First-principles data

r2SCAN+rVV10 predicts that TaMo4Se10 (space group P1) has an incompressibility of 52 GPa.